| Formula | Symmetry | Functional | Formation energy [eV/atom] |
|---|---|---|---|
| MnGaAs2O8 | C2, #5 | DFT-HSE06 | -1.51 |
| Al3C2 | P-3, #147 | DFT-r2SCAN | -0.18 |
| HfNiYN3 | C2/m, #12 | DFT-r2SCAN | -1.37 |
| Cr2Cu3F17 | P-1, #2 | r2SCAN+U+rVV10 | -2.07 |